First-principles data

Q: What does vdW-DF3-opt2 give for Sr2SnPbBr8 (C2/m) (remark: doubtful: it includes the strain energy of another functional's geometry)?
A: The excess enthalpy over a mechanical mixture of P2/m SrSnBr4 and P2/m SrPbBr4 is 0.068 meV/atom.